First-principles data

DFT-PBEsol gives a neutral vacancy on the P sublattice (VP) in PSb3Zr5 (P63/mcm, no. 193) (36 atoms/cell) a density of states within about 0.4 eV of the Fermi level of 0.553 states/eV per atom.
DFT (LDA) predicts that Co3Ga2Ge2 (Immm, no. 71) has a density of states within about 0.4 eV of the Fermi level of 0.578 states/eV per atom.